Computed values

[r²SCAN] ZnO, V_Zn-mediated Ca_Zn diffusion, path: the lowest for long-range travel within one plane, charge -2 (remark: a rival form or path lies close; not checked against measurements): volume of migration, defined as +∂E_m/∂p = 1.3 Å3, slope of migration energy vs. tensile biaxial strain in the (001) plane = 113 meV/%, minimum strain derivative of the migration barrier over orientations, uniaxial stress along [100] (tensile strain positive) = 24 meV/%, largest (most positive) strain coefficient of the migration energy among orientations, under uniaxial tension along [100] = 40 meV/%
[r²SCAN ΔSCF on r²SCAN+rVV10 geometries] α-cristobalite SiO2 (101) with silanol number α_OH = 4.9 nm⁻² (single silanols), C atom (bonded to 2 H, C and Al; one of 3 alike) of intact adsorbed AlEt3, coverage 0.61 per nm² (remark: its lab check passed, but had no case like this): C 1s core-electron binding energy (CEBE) from the adsorbate-free substrate's vacuum level on a scale anchored to one measured line = 288.46 eV
[PBEsol ΔSCF on r²SCAN+rVV10 geometries] pristine (001) facet of C54-type TiSi2, surface Ti atom (bonded to 7 Si, and to N of the adsorbate; 0.2 Å above the adsorbate-free surface's top heavy atom; one of 2 alike) beside reacted Sn(NMe2)4 (split into C2H6NSn (on Si and Ti), 2 × C2H6N (on Ti) and C2H6N (on Si)), coverage 0.64 per nm² (remark: its lab check passed, but had no case like this; the thin slab distorts; the surface is metastable, as it has a lower form; its calibration, in a metal, may not carry over; other products may be lower): Ti 2p3/2 BE (vs. E_F, one-point calibration to experiment) = 454.11 eV
[ωB97M-V//ωB97X-D3(BJ)] gaseous TiCl2(OH)⁻, triplet, anion of: dichloro(hydroxo)titanium (remark: the singlet is spin-contaminated, so the true gap may differ much; a structure keeps a stray imaginary mode): singlet–triplet electronic energy gap (E_S − E_T) = 0.21 eV
[RPBE] single Cu adatom on Ru(0001) with Co in a quarter of its top layer (remark: the same calculation in r2SCAN+rVV10 missed its lab check on metal adatoms; the added element's arrangement is assumed): adsorption energy relative to the free atom (negative = bound) = -2.743 eV
[LAK + Boltzmann transport with a constant relaxation time] SrAs3 (C2/m, monoclinic), r2SCAN structure, axes c < b < a (remark: the same calculation in r2SCAN missed its lab check on Hall coefficients for a constant mean free path; without dispersion, so weakly bound layers or chains may lie too far apart; its Fermi surface is small, so slight doping could change this greatly; the mean Hall coefficient's sign depends on the scattering that is assumed; so anisotropic that a polycrystal's value can lie far from the mean): low-field ordinary Hall constant at 295 K, averaged over field directions (positive if hole-like) = -2790 ×10⁻¹⁰ m³/C
[HSE06 (relaxed in HSE06)] interstitial H in amorphous InGaZnO4 (cooled at 3 K/ps), 168-atom sample no. 5 (remark: a learned potential made the glass; not checked against measurements; the RPA puts such levels lower in energy): charge transition level ε(+1/-1) below the CBM using the lowest-energy site of each charge state (-1 state restricted to the hydride) = -0.71 eV, trap depth below E_C of the (+1/-1) level, with the energetically preferred site taken for each charge = -0.61 eV
[HSE06 on r²SCAN geometries] amorphous In-Ga-Zn oxide (In:Ga:Zn = 10:1:1), O atom (bonded to 2 In and 1 Ga; 3.21 Å from the defect) at an O vacancy (charge 0; the missing O was bonded to 3 In; nearest metals In at 2.0 Å, In at 2.1 Å, In at 2.3 Å, In at 2.9 Å and Zn at 3.2 Å) (remark: such values missed their lab check; a learned potential made the glass; it may ionize in a larger cell; the sign means little, as η is near 1): ¹⁷O QCC (C_Q) = -4.52 MHz